Calculated properties

Within DFT-PBEsol, the band of the O-H stretch of OH bonded to two Hf (one mode per cell) at the reacting site before the step O-MoF5* + H2O → O-MoF4(OH)* + HF (earlier: MoF6 binds at O-H and loses F as HF) on hydroxylated monoclinic HfO2(-111), with 2.3 terminal OH and 2.3 bridging OH per nm² (1.3 nm² cell) (remark: not checked against measurements; other bonds also changed, which the equation doesn't show) is found to have an IR intensity per cell from the dynamic dipole normal to the surface of 39 km/mol.
Within DFT-PBEsol, the band of the Si-O stretch of OH bonded to Si (mixed with the motion of the slab's own bonds; the higher in wavenumber of 2 such; one mode per cell) at the reacting site after the step Mg-O-H* + HfCl4 → Mg-O-HfCl3* + HCl (earlier: MgCp2 binds at O-H and loses Cp as CpH, then H2O replaces the grafted group's Cp with OH, releasing CpH) on OH-terminated α-cristobalite SiO2(101) with 4.9 single Si-OH groups per nm² (A_cell = 1.6 nm²) (remark: not checked against measurements; the product may have lower forms; rough, from few k-points) is found to have an infrared intensity per cell, sum of the two in-plane polarizations of 110 km/mol.